Computed values

ordered WSe1.5Te0.5, two-dimensional crystal, uniaxial strain of +3% in the sheet plane, transverse to the shortest primitive vector
functional: PBEsol
remark: doubtful
E_vac − E_CBM: 3.89 eV

InSbSe3, two-dimensional crystal, lattice fixed to that of BiSbSe3
functional: HSEsol
remark: doubtful
E_vac − E_CBM: 5.29 eV

Pt3TeSSe4, two-dimensional crystal, uniaxially strained by +1.6% along a shortest lattice vector, transverse dimensions unchanged
functional: PBEsol
remark: doubtful
E_vac − E_CBM: 4.59 eV

ordered Sb2Se1.5Te1.5, two-dimensional crystal, uniaxially strained by +1.5% along a shortest lattice vector
functional: LAK
E_vac − E_CBM: 4.48 eV